Compound  Space group  System  Method  Remark  Result
Al3B4N6As  R3m, rhombohedral  +1.6% equibiaxial strain in (0001), other strain components zero  PET-MAD-S 1.6 (machine-learned potential)  -  energy difference ΔE with respect to the unstrained lattice 7.604 meV/atom; avg. in-plane stress (+ = tension) 8.201 GPa
TlCuO2  P6_3/mmc, hexagonal  -  AM05  -  N(E) within ~0.2 eV of EF 0.698 states/eV per atom
SrPb2Te3  Immm, orthorhombic  -  QSGW  -  calculated Eg 1.93 eV
Ca4As2ClI  R-3m, rhombohedral  ordering with R-3m symmetry, 40% of pairs unlike  r²SCAN  -  cell volume per atom 28.9 Å3/atom
SrFe2O6  P-31m, trigonal  -  rev-vdW-DF2  not the ground state  largest single-site spin moment (m_max) 2.221 Bohr magnetons
IrCo5Ni  Cmcm, orthorhombic  -  PBEsol  -  net spin moment 1.16 Bohr magnetons per atom
YRu2Li3  P6/mmm, hexagonal  -  r²SCAN  -  N(E) within ~0.2 eV of EF 0.516 states/eV per atom; DOS spin polarization near EF -6.70 %; largest single-site spin moment (m_max) 0.657 Bohr magnetons
NiCuIr  Imma, orthorhombic  P = 4.5 GPa  HSE03  -  net spin moment 0.61 Bohr magnetons per atom
Na2CdBr4  Cmmm, orthorhombic  ε_[001] = -2.25%, uniaxial  LDA  -  cell volume per atom 26.6 Å3/atom
TaWIrPt5  Amm2, orthorhombic  -  r2SCAN+rVV10  -  cell volume per atom 15.2 Å3/atom
CdHgZn2S4  I-42m, tetragonal  -  PBEsol  -  cell volume per atom 22.0 Å3/atom
CBr3F3Ge  C2/m, monoclinic  P = 4 GPa  HSE06+D3  -  calculated lowest direct band-gap energy E_dir 4.631 eV
Hf2Mn3Fe  R-3m, rhombohedral  +0.75% (10-10) biaxial strain  PBEsol  -  DOS spin polarization near EF 6.84 %; largest single-site spin moment (m_max) 1.529 Bohr magnetons; energy difference ΔE with respect to the unstrained lattice 1.430 meV/atom; avg. in-plane stress (+ = tension) 2.231 GPa
PtTl2F6  P-3m1, trigonal  -  r²SCAN  -  calculated lowest direct band-gap energy E_dir 2.683 eV
CdMn3Se2Te2  R3m, rhombohedral  P = 2 GPa  BEEF-vdW  not the ground state  net spin moment 1.86 Bohr magnetons per atom
MoRuIrO6  P-3m1, trigonal  ordering with P-3m1 symmetry, 0% of pairs unlike  LDA  -  N(E) within ~0.4 eV of EF 0.398 states/eV per atom; DOS spin polarization near EF -19.04 %; largest single-site spin moment (m_max) 1.505 Bohr magnetons